DFT results

crystal & functional & Cu spin moment [μB] \\
\hline
chalcanthite (CuSO4·5H2O) & MS2 & 0.77 \\